Calculated properties

Task: estimate the ωB97M-V//ωB97X-D3(BJ) result for the gas-phase protolysis ScCp2Cl + HCOOH → Sc(HCOO)CpCl + CpH (remark: this method missed its lab check on transition metals' reaction enthalpies).
Answer: H(products) − H(reactants) at 298 K -40.3 kJ mol⁻¹, molar Gibbs energy change on reaction at 100 °C and a pressure of 1 bar -43.7 kJ mol⁻¹, molar Gibbs energy change on reaction at 200 °C and a pressure of 1 bar -44.5 kJ mol⁻¹, molar Gibbs energy change on reaction at 300 °C and a pressure of 1 bar -45.3 kJ mol⁻¹ and molar Gibbs energy change on reaction at 400 °C and a pressure of 1 bar -46.1 kJ mol⁻¹

Q: What does ωB97M-V//ωB97X-D3(BJ) give for the gas-phase protolysis Ni(CH2CHCH2)Cp + (CH3)2NNH2 → Ni(CH3N(CH3)NH)Cp + CH3CHCH2 (remark: this method missed its lab check on transition metals' reaction enthalpies)?
A: The H(products) − H(reactants) at 298 K is 11.0 kJ mol⁻¹, the molar Gibbs energy change on reaction at 100 °C and a pressure of 1 bar is 7.5 kJ mol⁻¹, the molar Gibbs energy change on reaction at 200 °C and a pressure of 1 bar is 6.9 kJ mol⁻¹, the molar Gibbs energy change on reaction at 300 °C and a pressure of 1 bar is 6.4 kJ mol⁻¹ and the molar Gibbs energy change on reaction at 400 °C and a pressure of 1 bar is 6.0 kJ mol⁻¹.

Task: estimate the ωB97M-V//PBE0-D3(BJ) result for the gas-phase reaction CH2CCHCHCHCCH → CHCCHCCHCCH + H2 (remark: not checked against measurements).
Answer: 298 K enthalpy of reaction 207.1 kJ mol⁻¹

Q: What does ωB97M-V//ωB97X-D3(BJ) give for the gas-phase ligand exchange HfH2I2 + AlH3 → HfH3I + AlH2I (remark: not checked against measurements)?
A: The H(products) − H(reactants) at 298 K is 47.7 kJ mol⁻¹, the molar Gibbs energy change on reaction at 100 °C and a pressure of 1 bar is 42.5 kJ mol⁻¹, the molar Gibbs energy change on reaction at 200 °C and a pressure of 1 bar is 40.6 kJ mol⁻¹, the molar Gibbs energy change on reaction at 300 °C and a pressure of 1 bar is 38.6 kJ mol⁻¹ and the molar Gibbs energy change on reaction at 400 °C and a pressure of 1 bar is 36.6 kJ mol⁻¹.

Q: What does PBE0-D3(BJ)//ωB97X-D3(BJ) give for the gas-phase ligand exchange HfF4 + SnCl4 → HfClF3 + SnCl3F (remark: not checked against measurements)?
A: The H(products) − H(reactants) at 298 K is 53.8 kJ mol⁻¹.

Task: estimate the r2SCAN-D4//ωB97X-D3(BJ) result for the gas-phase ligand exchange InF3 + Si(CH3)3(N(CH3)2) → In(N(CH3)2)F2 + SiF(CH3)3 (remark: not checked against measurements).
Answer: H(products) − H(reactants) at 298 K -69.5 kJ mol⁻¹

Task: estimate the PBE0-D3(BJ)//ωB97X-D3(BJ) result for the insertion channel of the gas-phase SiHCl + RhH(CO)4 reaction leading to Rh(SiH2Cl)(CO)4 (remark: the same calculation in ωB97M-V missed its lab check on transition metals' reaction enthalpies).
Answer: H(products) − H(reactants) at 298 K -249.1 kJ mol⁻¹

Task: estimate the PBE0-D3(BJ)//ωB97X-D3(BJ) result for the vapor-phase conversion of AlF3 and GeH4 into AlHF2 and GeH3F by exchange of ligands (remark: not checked against measurements).
Answer: H(products) − H(reactants) at 298 K 110.1 kJ mol⁻¹

Q: What does PBE0-D3(BJ)//ωB97X-D3(BJ) give for the gas-phase ligand exchange MoO2(CH3)Cl + Al(CH3)3 → MoO2(CH3)2 + Al(CH3)2Cl (remark: not checked against measurements)?
A: The H(products) − H(reactants) at 298 K is -31.6 kJ mol⁻¹.

Task: estimate the ωB97M-V//ωB97X-D3(BJ) result for the vapor-phase conversion of Hf(CH3)F3 and Al(CH3)3 into Hf(CH3)2F2 and Al(CH3)2F by exchange of ligands (remark: not checked against measurements).
Answer: H(products) − H(reactants) at 298 K 24.3 kJ mol⁻¹, molar Gibbs energy change on reaction at 100 °C and a pressure of 1 bar 17.1 kJ mol⁻¹, molar Gibbs energy change on reaction at 200 °C and a pressure of 1 bar 15.4 kJ mol⁻¹, molar Gibbs energy change on reaction at 300 °C and a pressure of 1 bar 13.7 kJ mol⁻¹ and molar Gibbs energy change on reaction at 400 °C and a pressure of 1 bar 11.9 kJ mol⁻¹

Task: estimate the CCSD(T)//ωB97X-D3(BJ) result for the vapor-phase conversion of IrH2F4 and SiH4 into IrH3F3 and SiH3F by exchange of ligands (remark: not checked against measurements; a species has a lower, rearranged form; strong spin-orbit coupling is left out; a species is a high-lying quartet, not what would really form).
Answer: H(products) − H(reactants) at 298 K -55.4 kJ mol⁻¹

Task: estimate the PW6B95-D3(BJ)//ωB97X-D3(BJ) result for the gas-phase proton-transfer reaction MoOClI3 + HI → MoOI4 + HCl (remark: the same calculation in ωB97M-V missed its lab check on transition metals' reaction enthalpies).
Answer: H(products) − H(reactants) at 298 K 0.8 kJ mol⁻¹

Task: estimate the PBE0-D3(BJ)//ωB97X-D3(BJ) result for the vapor-phase conversion of ReCl5 and AlI3 into ReCl4I and AlClI2 by exchange of ligands (remark: not checked against measurements; strong spin-orbit coupling is left out).
Answer: H(products) − H(reactants) at 298 K -23.7 kJ mol⁻¹

Q: What does ωB97M-V//ωB97X-D3(BJ) give for the gas-phase proton-transfer reaction TiCl3F + HCl → TiCl4 + HF (remark: this method missed its lab check on transition metals' reaction enthalpies)?
A: The H(products) − H(reactants) at 298 K is 29.1 kJ mol⁻¹, the molar Gibbs energy change on reaction at 100 °C and a pressure of 1 bar is 34.5 kJ mol⁻¹, the molar Gibbs energy change on reaction at 200 °C and a pressure of 1 bar is 36.0 kJ mol⁻¹, the molar Gibbs energy change on reaction at 300 °C and a pressure of 1 bar is 37.6 kJ mol⁻¹ and the molar Gibbs energy change on reaction at 400 °C and a pressure of 1 bar is 39.1 kJ mol⁻¹.

Q: What does PW6B95-D3(BJ)//ωB97X-D3(BJ) give for the gas-phase protolysis Ta(OH)2I3 + H2O → Ta(OH)3I2 + HI (remark: the same calculation in ωB97M-V missed its lab check on transition metals' reaction enthalpies)?
A: The H(products) − H(reactants) at 298 K is -4.0 kJ mol⁻¹.

Task: estimate the PBE0-D3(BJ)//ωB97X-D3(BJ) result for the gas-phase abstraction Hf(CH3O)4 + NH2 → Hf(CH3O)3(HCHO) + NH3 (remark: the same calculation in ωB97M-V missed its lab check on transition metals' reaction enthalpies).
Answer: H(products) − H(reactants) at 298 K -56.8 kJ mol⁻¹

Task: estimate the PW6B95-D3(BJ)//ωB97X-D3(BJ) result for the gas-phase proton-transfer reaction SiF(OCH3)3 + HF → SiF2(OCH3)2 + CH3OH.
Answer: H(products) − H(reactants) at 298 K -35.4 kJ mol⁻¹

Task: estimate the PW6B95-D3(BJ)//ωB97X-D3(BJ) result for the gas-phase protolysis IrF6 + CH3C(O)OH → Ir(CH3C(O)O)F5 + HF (remark: the same calculation in ωB97M-V missed its lab check on transition metals' reaction enthalpies; strong spin-orbit coupling is left out).
Answer: H(products) − H(reactants) at 298 K 15.0 kJ mol⁻¹

Q: What does ωB97M-V//ωB97X-D3(BJ) give for the vapor-phase conversion of W(CH3)3Cl3 and Al(CH3)3 into W(CH3)4Cl2 and Al(CH3)2Cl by exchange of ligands (remark: not checked against measurements)?
A: The H(products) − H(reactants) at 298 K is -62.6 kJ mol⁻¹, the molar Gibbs energy change on reaction at 100 °C and a pressure of 1 bar is -60.9 kJ mol⁻¹, the molar Gibbs energy change on reaction at 200 °C and a pressure of 1 bar is -60.7 kJ mol⁻¹, the molar Gibbs energy change on reaction at 300 °C and a pressure of 1 bar is -60.5 kJ mol⁻¹ and the molar Gibbs energy change on reaction at 400 °C and a pressure of 1 bar is -60.3 kJ mol⁻¹.

Q: What does r2SCAN-D4//ωB97X-D3(BJ) give for the insertion channel of the gas-phase SiH2 + MoBr4 reaction leading to Mo(SiH2Br)Br3 (remark: the same calculation in ωB97M-V missed its lab check on transition metals' reaction enthalpies)?
A: The H(products) − H(reactants) at 298 K is -240.7 kJ mol⁻¹.

Q: What does ωB97M-V//ωB97X-D3(BJ) give for the gas-phase oxidative addition Rh(C2H4)2(acac) + H2O → RhH(C2H4)2(acac)(OH) (acac: acetylacetonate) (remark: this method missed its lab check on transition metals' reaction enthalpies)?
A: The H(products) − H(reactants) at 298 K is 90.2 kJ mol⁻¹.

Task: estimate the CCSD(T)//ωB97X-D3(BJ) result for the vapor-phase conversion of W(CH3)2F4 and Al(CH3)3 into W(CH3)3F3 and Al(CH3)2F by exchange of ligands (remark: not checked against measurements).
Answer: H(products) − H(reactants) at 298 K -59.4 kJ mol⁻¹

Q: What does PW6B95-D3(BJ)//ωB97X-D3(BJ) give for the gas-phase reaction of IrCl3 with (CH3)2NNH2 to form Ir(CH3N(CH3)NH)Cl2 by proton transfer and HCl elimination (remark: the same calculation in ωB97M-V missed its lab check on transition metals' reaction enthalpies; strong spin-orbit coupling is left out)?
A: The H(products) − H(reactants) at 298 K is -86.3 kJ mol⁻¹.

Q: What does PW6B95-D3(BJ)//ωB97X-D3(BJ) give for the gas-phase protolysis Nb(OH)2F3 + H2O → Nb(OH)3F2 + HF (remark: the same calculation in ωB97M-V missed its lab check on transition metals' reaction enthalpies)?
A: The H(products) − H(reactants) at 298 K is 33.8 kJ mol⁻¹.